First-principles data

Formula, Symmetry, Case, Theory, Remark, Result, lab value
InGaN2, P-3m1, -, DFT (PBEsol), -, average electron effective mass 0.23 m_0, -
Lu6Ga2N, Fm-3m, -, DFT (PBEsol), -, bulk modulus B 75 GPa, -
FrCrF6 (francium chromium fluoride), "R-3m, #166", spins alternating (10-11) planes, DFT (r2SCAN), -, largest atomic spin magnetic moment 1.140 μ_B; total energy with respect to the ferromagnetically initialized calculation 7.69 meV per Cr atom, -
YScN2 (yttrium scandium nitride), "C2, #5", -, DFT (r2SCAN), -, theoretical smallest direct gap 0.999 eV, -
TiWIr6, P-6m2, -, SevenNet-0 (machine-learned potential), -, lowest optical phonon frequency at Γ (imaginary shown as negative) 59.24 cm-1, -
Sr3PbCu2O6 (strontium lead copper oxide), "P-1, #2", P-1 order with 39% unlike pairs, hybrid DFT (HSE06), doubtful: this method may have relaxed the cell to another structure than the given one, cell volume per atom 14.8 Å3/atom, -
CrV2MoO6, R3, -2.4% biaxial strain in the (0001) plane, MS0, doubtful, density of electronic states g(E) within roughly 0.2 eV on either side of the Fermi level 0.464 states/eV per atom; largest atomic spin magnetic moment 2.534 μ_B, -
Sr4As2ClBr, "P-1, #2", -, DFT (PBEsol), -, hole eff. mass (directional harmonic avg.) 0.275 m_0, -
FeGe2, P42/mnm, -, PBEsol+SOC, doubtful: it includes the strain energy of another functional's geometry, structural energy difference relative to the I4/mcm form 39.16 meV per atom, -
alpha-V2O5, -, -, DFT (r2SCAN), -, theoretical VBM–CBM gap 2.03 eV, "band gap = 2.24 eV (orthorhombic, semiconducting state, below transition temperature)"
RbFeF6, R-3m, spins up-up-down, hybrid DFT (HSE06), -, theoretical VBM–CBM gap 3.60 eV, -
Cu2CdSiS3Te, Cm, -, PET-MAD-S 1.6 (machine-learned potential), -, Voigt–Reuss–Hill shear modulus 25.02 GPa; Young's modulus (Voigt–Reuss–Hill average) 66.82 GPa; Poisson's ratio (Voigt–Reuss–Hill average) 0.336; aggregate compressional wave velocity VP 4.569 km s⁻¹; aggregate shear-wave velocity VS 2.273 km s⁻¹; Debye temperature from elastic constants 275.0 K, -